compound; case; method; remark; result
amorphous HfO2 surface carrying 6.7 × 10¹⁴ OH/cm²; band of the O-H stretch of hydrogen-bonded OH bonded to two Hf (one mode per cell) at the reacting site before the step O-H* + MoO2Cl2 → O-MoO2Cl* + HCl, cell area 1.2 nm²; PBEsol; one small patch, and a learned potential made the glass; d_avg of the bonds involved in the stretching mode 0.994 Å
α-cristobalite SiO2(101) slab bearing 4.9 single silanols (≡Si-OH) per square nanometer of surface; "band of the O-H stretch of OH bonded to Si (the higher in wavenumber of 2 such; one mode per cell) at the reacting site after the step O-SiMe3* + Si2Cl6 → O-Si(SiCl3)Cl2* + SiMe3Cl (earlier: SiMe3(NMe2) binds at O-H and loses NMe2 as HNMe2; SiCl3 = trichlorosilyl), cell area 1.6 nm²"; r2SCAN+rVV10; "not checked against measurements; the product may have lower forms"; absolute IR intensity A per cell (E-field perpendicular to the surface) 46 km/mol